[DFT (PBEsol)] Au₄InSb in F4̄3m, at 4 GPa: unit-cell edge length a = 7.771 Å, ρ_calc = 14.50 g/cc, ⟨d_NN⟩ = 2.906 Å, shortest center-to-vertex distance in the Sb coordination polyhedron = 3.222 Å, longest Sb bond length in the first coordination shell = 3.365 Å, relative volume variation = -3.019 %
[DFT (r2SCAN)] CeYCo₆B₄ in P6/mmm, under biaxial strain of +1.5% in the (0001) plane: N(E) within ~0.4 eV of E_F = 0.566 states/eV per atom, average in-plane stress (tensile positive) = 5.146 GPa
[DFT (PBE)] GaAlAsSb in P3m1: K_0 = 52 GPa
[SevenNet-0 (machine-learned potential)] Co₂PtSi₆ in I4/mmm: elastic modulus C44 = 9.68 GPa
[DFT-LDA] Si2GeSn in P-4m2, -2% uniaxial strain along [001] (remark: without LO-TO splitting): ω_max(Γ) = 377 cm-1
[SevenNet-0 (machine-learned potential)] PtNi₃Si₂ in P3̄m1: atomic volume = 11.9 Å³/atom
[CHGNet 0.3.0 (machine-learned potential)] LaV₂BiO₆ in R32: atomic volume = 12.6 Å³/atom
[DFT (PBE)] Ni₉Al₃C in P4/mmm, at 9 GPa: atomic volume = 10.7 Å³/atom